Simulation summary

We ran DFT (LDA) on a (110)-oriented orthorhombic Ag2CdSiSe2Te2 surface in Fmm2 (t_film = 12.1 Å) (remark: doubtful: the cells may differ in a second way, such as a distortion that only some of them made, so their differences needn't come from the stated change) and found that its electron affinity (EA) is 4.7 eV.